DFT results

monoclinic HfO2(001)/amorphous SiO2 stack, Hf atom (bonded to 6 O at 1.90 to 2.24 Å and 1 H at 1.94 Å; bonded to the added H; 1.6 Å into the monoclinic HfO2 from the interface) at interstitial H (charge -1; 0.4 Å into the monoclinic HfO2 from the interface) in a stack by r²SCAN ΔSCF on HSE06 geometries (remark: atoms' shifts narrowly missed their lab check; one small model of the interface; the frozen core made Hf's shifts 21% too large in test molecules) -> ΔE_B(Hf 4f) relative to the same atom in the defect-free system -0.77 eV